Calculated properties

Task: estimate the HSE result for Al$_{3}$Ir$_{2}$Mn in No. 123.
Answer: D(E) averaged from about 0.2 eV below to about 0.2 eV above E$_{F}$ 0.235 states/eV per atom, spin polarization ratio near the Fermi energy -48.06 % and largest atomic spin magnetic moment 3.542 Bohr magnetons

Q: What does GGA-PBEsol give for the (11-20) surface plane of AuBa$_{2}$P in No. 166 (9.3 Å film)?
A: The theoretical minimum direct energy gap is 0.580 eV.

Q: What does SevenNet-0 (machine-learned potential) give for In$_{8}$La$_{2}$SrBa$_{5}$ in No. 139?
A: The Debye temperature from elastic constants is 130.5 K.

Task: estimate the r²SCAN result for RuV$_{3}$Te$_{6}$ in No. 148 (remark: not the ground state).
Answer: D(E) averaged from about 0.4 eV below to about 0.4 eV above E$_{F}$ 0.777 states/eV per atom, spin polarization ratio near the Fermi energy 64.76 %, max. Γ phonon freq. (computed cell) 208.3 cm^-1 and largest atomic spin magnetic moment 2.218 Bohr magnetons

Task: estimate the HSE result for the (100) surface plane of PdHf$_{2}$Si$_{2}$ in No. 71 (7.6 Å film).
Answer: electron work function 3.90 eV

Q: What does r²SCAN give for Au$_{2}$ScLuBa$_{2}$Te$_{6}$ in No. 12?
A: The enthalpy of formation is -1.35 eV/atom.

Task: estimate the r²SCAN result for NiFe$_{2}$Mn in No. 166 (remark: doubtful; without LO-TO splitting).
Answer: highest-frequency Γ mode without LO–TO splitting 282 cm^-1

Task: estimate the rev-vdW-DF2 result for a neutral Sr vacancy in Sr2Pt3AgAl4 in P-4m2 (30-atom cell, from the pure elements) (remark: doubtful: it includes the strain energy of another functional's geometry).
Answer: defect formation energy 3.10 eV